First-principles data

* clean, unfunctionalized surface of amorphous HfO2, tetrakis(dimethylamido)hafnium adsorbed on a full inhibitor layer of aniline (bound by aniline → C6H6N* + H*; 1.7 per nm²), simulation cell cross-section 1.19 nm²: optB88-vdW//r²SCAN+rVV10 (remark: not checked against measurements; one patch of a glass that a learned potential made) E_ads of the molecule (negative = bound) -1.85 eV
* methylated amorphous SiO2 (a model of SiOCH), with 2.8 Si-CH3 and 1.4 OH per nm², hydridodimethylaluminium adsorbed on a full inhibitor layer of (dimethylamino)trimethylsilane (bound by SiMe3(NMe2) + H* → SiC3H9* + C2H7N; 0.7 per nm²), 1.45 nm² cell: optB88-vdW//r²SCAN+rVV10 (remark: not checked against measurements; one patch of a glass that a learned potential made; the slab may have a lower form) E_ads of the molecule (negative = bound) -0.92 eV
* pristine (100) surface of TiN, Si2Cl6 adsorbed on a full inhibitor layer of butanethiol (bound by BuSH → C4H9S* + ½ H2; 5.6 per nm²), less one molecule per cell,, simulation cell cross-section 1.78 nm²: optB88-vdW//r²SCAN+rVV10 (remark: not checked against measurements; the reference layer relaxed to a lower form) E_ads of the molecule (negative = bound) -0.62 eV